evGW@r2SCAN gives ordered K0.6Na0.4Br [No. 139] (at the lattice parameters of K3In2Br5) a theoretical electronic band gap of 7.24 eV.
rMS-RPBEl predicts that FePt6Ag [No. 123] has a net magnetization of 0.57 Bohr magnetons per atom.
DFT (LDA) predicts that LaCuSe3 [R-3c] has an enthalpy of formation of -1.03 eV/atom.
DD-r2SCANH+SOC gives C4H4I2ZnN2 [No. 15] a theoretical electronic band gap of 3.44 eV.